## α-quartz SiO₂(0001) with 9.7 geminal silanols per nm², band of the bend of OH bonded to Si (the higher in wavenumber of 2 such; one mode per cell) at the reacting site after the step O-H* + SiMe3(NMe2) → O-SiMe3* + HNMe2, 1.4 nm² per periodic cell
rev-vdW-DF2 results
remark: such values missed their lab check in r2SCAN+rVV10; the product may have lower forms
harmonic wavenumber: 1054 cm-1